Calculated properties

When BaPdPtGe2 (I-4m2) is calculated with r2SCAN meta-GGA, the electrons per atom (filled shells, Ba 5p) is 6.0, the band centre from the Fermi level (filled shells, Ba 5p) is -13.76 eV, the electrons per atom (filled shells, Pd 4d) is 9.3, the band centre from the Fermi level (filled shells, Pd 4d) is -3.56 eV, the electrons per atom (filled shells, Pt 5d) is 9.0 and the band centre from the Fermi level (filled shells, Pt 5d) is -3.72 eV.
We ran HSE06 hybrid DFT on ZrSeS (P21/m, no. 11) and found that its calculated least direct gap is 1.50 eV and its calculated band gap with spin-orbit coupling is 1.21 eV. In the lab, ZrSeS (P-3m1) shows a band gap of 1.46 eV (single crystal, n-type, approximate).
We ran r2SCAN meta-GGA on Rb2KNbOF5 (I4mm, no. 107) and found that its electrons per atom (filled shells, Rb 4p) is 6.0, its band centre from the valence band top (filled shells, Rb 4p) is -12.63 eV, its electrons per atom (filled shells, K 3p) is 6.0, its band centre from the valence band top (filled shells, K 3p) is -14.31 eV, its electrons per atom (filled shells, Nb 4d) is 2.7 and its band centre from the valence band top (filled shells, Nb 4d) is -4.99 eV.
We ran r2SCAN meta-GGA on TiVMoCo (F-43m, no. 216) and found that its interband ε2 (3 eV) is 26 and its interband ε2 (5 eV) is 13.
When RbLa2Br6 (C2/m) is calculated with r2SCAN+rVV10, the formation energy is -2.14 eV/atom.
When C19H24N4O2 (P1, no. 1) is calculated with r2SCAN+rVV10, the elastic constant (C45) is 0.8 GPa, the elastic constant (C46) is -1.3 GPa and the elastic constant (C56) is -2.4 GPa.
We ran r2SCAN+rVV10 on Ca3LaSe4 (Cmmm, no. 65) and found that its calculated band gap is 0.00 eV.
When Sr2MgHfS5 (Cmc21, no. 36) is calculated with r2SCAN meta-GGA, the distance to the next valence band is 0.07 eV.